DFT results

When MoRh2Pt [Ama2] is calculated with DFT-r2SCAN, the density of states at the Fermi energy is 0.86 per eV per atom.

We ran DFT-r2SCAN on Cu4NiZn5 [P4/mmm, no. 123] and found that its density of states at the Fermi energy is 0.31 per eV per atom.

We ran DFT-r2SCAN on NiPdSi2 [Pmc21] and found that its density of states at the Fermi energy is 0.25 per eV per atom.

When YAgUS4 [Imma] is calculated with r²SCAN+rVV10, the density of states at the Fermi energy is 0.089 per eV per atom.

When Cr2IrRh [Pmm2, no. 25] is calculated with DFT-r2SCAN, the density of states at the Fermi energy is 0.70 per eV per atom.

We ran r²SCAN+rVV10 on Cl8In3K2 [C2/m, no. 12] and found that its density of states at the Fermi energy is 0.17 per eV per atom.

We ran DFT-r2SCAN on Cr4Fe8Y [I4/mmm, no. 139] and found that its density of states at the Fermi energy is 0.74 per eV per atom.

We ran DFT-r2SCAN on Ag2Au6Cu [C2/m, no. 12] and found that its density of states at the Fermi energy is 0.26 per eV per atom.

We ran DFT-r2SCAN on Fe2Ir3Rh4 [C2/m, no. 12] and found that its density of states at the Fermi energy is 0.81 per eV per atom.

We ran r²SCAN+U on Ce3O7Pu [Cmcm, no. 63] and found that its density of states at the Fermi energy is 1.08 per eV per atom.

When Ba3Pd [Cmcm, no. 63] is calculated with r²SCAN+rVV10, the density of states at the Fermi energy is 0.62 per eV per atom.

We ran DFT-r2SCAN on CaLaPt2 [Fm-3m, no. 225] and found that its density of states at the Fermi energy is 0.45 per eV per atom.

We ran DFT-r2SCAN on Y5ZnSi2 [I4/mcm] and found that its density of states at the Fermi energy is 0.70 per eV per atom.

We ran DFT-r2SCAN on InPt2SiSr [P4/nmm, no. 129] and found that its density of states at the Fermi energy is 0.50 per eV per atom.

We ran DFT-r2SCAN on Al4Ca2CuPt [Amm2, no. 38] and found that its density of states at the Fermi energy is 0.39 per eV per atom.

When CuGa2Mg2 [C2/m, no. 12] is calculated with DFT-r2SCAN, the density of states at the Fermi energy is 0.33 per eV per atom.

We ran DFT-r2SCAN on Sc2Mg [C2/m] and found that its density of states at the Fermi energy is 0.80 per eV per atom.

We ran DFT-r2SCAN on LaMnAlGe2 [I-4m2] and found that its density of states at the Fermi energy is 0.17 per eV per atom.

When LaY2P3 [Immm] is calculated with DFT-r2SCAN, the density of states at the Fermi energy is 0.057 per eV per atom.

We ran DFT-r2SCAN on BRuV [P-62m, no. 189] and found that its density of states at the Fermi energy is 0.46 per eV per atom.

We ran DFT-r2SCAN on AgAuCa2 [Pmc2_1, no. 26] and found that its density of states at the Fermi energy is 0.50 per eV per atom.

When Ag2YZn2 [I4/mmm, no. 139] is calculated with DFT-r2SCAN, the density of states at the Fermi energy is 0.48 per eV per atom.

We ran DFT-r2SCAN on Cr3Mo2V4 [P-3m1, no. 164] and found that its density of states at the Fermi energy is 0.75 per eV per atom.

When Al13Mn4Si4 [F-43m, no. 216] is calculated with DFT-r2SCAN, the density of states at the Fermi energy is 0.24 per eV per atom.

We ran DFT-r2SCAN on Ba3In2Pd4 [C2/m, no. 12] and found that its density of states at the Fermi energy is 0.47 per eV per atom.

We ran DFT-r2SCAN on AlLiPd3 [Cmcm, no. 63] and found that its density of states at the Fermi energy is 0.25 per eV per atom.

We ran DFT-r2SCAN on P4Pt2Sr3 [C2/m, no. 12] and found that its density of states at the Fermi energy is 0.39 per eV per atom.

We ran DFT-r2SCAN on Ge3In6La7Rh5 [P-6, no. 174] and found that its density of states at the Fermi energy is 0.73 per eV per atom.

We ran DFT-r2SCAN on MoNb [Imma, no. 74] and found that its density of states at the Fermi energy is 0.55 per eV per atom.

When ordered ScPtIn1.5Al0.5 [Cm, no. 8] is calculated with DFT-r2SCAN, the density of states at the Fermi energy is 0.39 per eV per atom.

When AuPtTe4 [C2/m, no. 12] is calculated with r²SCAN+rVV10, the density of states at the Fermi energy is 0.36 per eV per atom.

We ran DFT-r2SCAN on antiperovskite BInSc3 [Pm-3m, no. 221] and found that its density of states at the Fermi energy is 0.83 per eV per atom.